First-principles data

gas-phase reaction ZrF(NMe2)3 → ZrF(NMe2)2 + NMe2 by PBE0-D3(BJ) (remark: not checked against measurements) → bond dissociation enthalpy at 298 K 351.2 kJ/mol, reaction entropy at 298 K and 1 bar 187 J/(mol K)
gas-phase reaction Mn(hfac)2 → Mn(hfac) + hfac, hfac: hexafluoroacetylacetonato by r2SCAN-D4//PBE0-D3(BJ) (remark: not checked against measurements) → bond dissociation enthalpy at 298 K 458.4 kJ/mol
gaseous W(OH)6 by PBE0-D3(BJ) → dipole moment 1.81 D, HOMO energy -8.84 eV, computed HOMO-LUMO gap 6.25 eV, zero-point energy 221.2 kJ/mol, standard entropy at 298 K 410 J/(mol K), harmonic wavenumber of the strongest infrared band 668 cm-1
added oxygen atom in amorphous W4N, single cell, lowest-energy site, W neighbors at 2.05, 2.06, 2.10 and 2.16 Å by DFT (r2SCAN) (remark: a learned potential made the glass) → vibrational frequency of O in the fixed host (lowest of three modes) 351 cm⁻¹, vibrational frequency of O in the fixed host (middle of three modes) 469 cm⁻¹, vibrational frequency of O in the fixed host (highest of three modes) 649 cm⁻¹
tetragonal (P42/nmc) phase of Hf0.5Zr0.5O2 doped with Fe on 18.8% of cation sites, with 4.69% of the O sites vacant for charge compensation, unstressed, disorder represented by a single Hf13Zr13Fe6O61 quasirandom cell by hybrid DFT (HSE06) (remark: not checked against measurements; the tetragonal cell is distorted, and is tetragonal only on average) → shortest edge of the pseudocubic cell 5.057 Å, middle edge of the pseudocubic cell 5.089 Å, longest edge of the pseudocubic cell 5.144 Å
Ar–I pair (neutral atoms, isolated), energies in the center-of-mass system, classical scattering by the repulsive branch of the lowest state identified by scalar-relativistic PBE0 (remark: not checked against measurements) → momentum-transfer cross section (at 100 eV) 4.95 Å², momentum-transfer cross section (at 300 eV) 2.90 Å², momentum-transfer cross section (at 1000 eV) 1.43 Å², momentum-transfer cross section (at 3000 eV) 0.693 Å²
rutile TiO2/HfO2 (110) superlattice, P-1 phase, 2/2 cation-layer periodicity, no external stress by r2SCAN+rVV10 (remark: not checked against measurements) → mean bond length of Ti 1.944 Å, shortest bond of Ti 1.808 Å, effective coordination number of Ti 5.1, largest displacement of Ti from its ideal site 0.25 Å, mean bond length of Hf 2.061 Å, shortest bond of Hf 2.044 Å
aqueous conversion of [In(CH4N2S)(H2O)5]³⁺ (octahedral, singlet, ligand bound by 1 S) to [In(CH4N2S)(H2O)6]³⁺ (pentagonal bipyramidal, singlet, ligand bound by 1 S), balanced by liquid water; ligand, in any protonation state: thiourea by r2SCAN-D4/SMD//B3LYP-D4 with no outer waters (remark: not checked against measurements) → standard Gibbs energy change at 25 °C 15.0 kJ/mol
pristine Si(001)(2×1), band of the Si-H stretch of SiH bonded to Ge and two Si (one mode per cell) at the reacting site after the step SiH2Cl2(g) → SiHCl2* + H* (at the two atoms of one dimer (bare Si and bare Ge)), supercell cross-section 2.4 nm² by r2SCAN+rVV10 (remark: the product may have lower forms) → harmonic wavenumber 2165 cm-1, anharmonic wavenumber (Morse estimate) 2085 cm-1, harmonic wavenumber with D in place of H 1558 cm-1
MoO(C2H4)Cl2 adsorbed on the Mo (110) facet by RPBE//rev-vdW-DF2 (remark: the same calculation in rev-vdW-DF2 missed its lab check) → formation energy (against Mo(s), CH4(g), HCl(g), H2O(g) and H2(g)) -0.92 eV
second intermediate in the aqueous cleavage of the Si-N bond of SiH(NH2)2-NHSiH3 (a cluster model of hydrogen-rich nitride or polysilazane) by H3PO4, 3 further explicit waters, etchant at 1 mol/L, associative path; at this point: adduct by B3LYP-D4/C-PCM → Si-N distance (bond to the leaving group) 1.720 Å, Si-O distance (new bond) 1.671 Å, angle between the new bond and the bond to the leaving group 123 degrees
Cu substituting for Si at the (114)[1-10] symmetric tilt grain boundary in C11b WSi2, substituting for Si 0.2 Å from the boundary plane, one solute atom per 0.82 nm² by DFT (r2SCAN) (remark: not checked against measurements) → segregation energy from a substitutional site in bulk WSi2 (negative if bound) -1.28 eV